{"formula": "restructured a-SiO2 with OH groups after adsorption of 1.4 HF molecules per nm²", "case": "simulation cell with a 1.45 nm² cross-section parallel to the surface", "xc": "r2SCAN+rVV10", "remark": "a rebuilt layer, which a real surface needn't reach; one patch of a glass that a learned potential made", "LUMO energy of the top half of the slab with respect to the vacuum level [eV]": -2.30}